Calculated properties

## isolated neutral Ti–Mo diatomic system, lowest electronic state found, classical scattering by the repulsive part of the potential, by centre-of-mass energy
scalar-relativistic CCSD(T) results
remark: not checked against measurements
momentum-transfer cross section (at 100 eV): 3.63 Å²
momentum-transfer cross section (at 300 eV): 2.37 Å²
momentum-transfer cross section (at 1000 eV): 1.33 Å²
momentum-transfer cross section (at 3000 eV): 0.666 Å²

## hydrogenated amorphous silicon-carbon alloy (a-SiC:H) with 42 at.% H (model composition Si40C44H60), reaction Si-C + H2O → Si-OH + H-C of one molecule with one Si-C bond, at one 1.9 Å bond picked for a low transition state, with the attacked Si bonded to 4 C, and the leaving C to 4 Si at angles of 86°, 121° and 122° to the bond
PBE0-D3(BJ) on r²SCAN+rVV10 geometries results
remark: not checked against measurements; the glass is a bond-switching model
energy of the molecule beside the bond before it reacts (relative to the free gas and the empty glass): -0.26 eV